We ran r2SCAN+rVV10 on β-V2O5 and found that its holes' distance to the next band at their edge is 0.02 eV, its electrons' least distance to the next band, among the states near their edge is 0.07 eV, its holes' least distance to the next band, among the states near their edge is 0.00 eV, its distance from the electrons' edge to the other spin's is 0.00 eV, its distance from the holes' edge to the other spin's is 0.00 eV and its mean hole mass within the layers is 3.33 mₑ.